Calculated properties

Task: estimate the transition-state theory on optB88-vdW//r²SCAN+rVV10 (no better than guessing on published processes) result for the initial uptake of HfCl4 with no inhibitor on Ru(0001), with a quarter layer of O in hcp hollows (2×2) versus amorphous SiO2 with 4.1 OH per nm² (p_precursor = 10 Pa) (remark: r2SCAN+rVV10 missed its lab check on sticking probabilities; first steps on ideal surfaces, not a film's selectivity; one patch of a glass that a learned potential made; the slab has a lower form; this approach missed its lab check on selectivity; uptake on O-covered Ru may be too high).
Answer: log10 of the uptake rate on O-covered Ru over that on SiO2 (150 °C) 0.0, log10 of the uptake rate on O-covered Ru over that on SiO2 (250 °C) 0.0 and log10 of the uptake rate on O-covered Ru over that on SiO2 (350 °C) 0.1